Calculated properties

According to r2SCAN, rhombohedral ErFO (temperature: 300 K) has a median free path (heat carriers) of 21 nm, a median speed (heat carriers) of 2.8 km/s and a median lifetime (heat carriers) of 7.4 ps.
According to r2SCAN+rVV10, In2Se2Te2Zn in C2 (temperature: 300 K) has a median free path (heat carriers) of 66 nm, a median speed (heat carriers) of 1.6 km/s and a median lifetime (heat carriers) of 36 ps.